DFT results

| Crystal | Space group | Case | Theory | Remark | Mean atomic volume [Å^3/atom] |
|---|---|---|---|---|---|
| SrZn2Ga3 | P6/mmm | - | PBEsol | - | 19.2 |
| Sr2LaRuO6 | R-3, #148 | - | r2SCAN | not the ground state | 14.8 |
| Zr2GaC | R-3m | - | WC | - | 16.5 |
| HfTa2C3 | P-3m1, #164 | - | r2SCAN | - | 13.5 |
| CdSbO2F | P21/m, #11 | - | r²SCAN+D3(BJ) | - | 15.3 |
| LuIn3O4F4 | P1 | - | PBEsol | - | 12.8 |
| Si4CGe3 | Amm2, #38 | - | GFN1-xTB (tight binding) | - | 20.2 |
| zincblende SiGe | - | +0.5% biaxial strain in the (111) plane | PBEsol | - | 21.4 |